Computed values

According to r2SCAN+D3(BJ), WVS3Se in P3m1, No. 156 (external pressure of 2 GPa) has a dilatation ΔV/V of -3.915 %.